Simulation summary

## La₂O₆SnSr in #146, R3 ordered phase, 40% dissimilar pairs
r2SCAN results
remark: doubtful: a label or description may not fit the structure that was computed
ΔE relative to the R3 ordered structure (71% unlike pairs): 7.207 meV per atom

## Bi₂LiNbO₆ in #146, R3 ordered phase, 40% dissimilar pairs
PET-MAD-S 1.6 (machine-learned potential) results
remark: doubtful: a label or description may not fit the structure that was computed
ΔE relative to the R3 ordered structure (71% unlike pairs): 75.46 meV per atom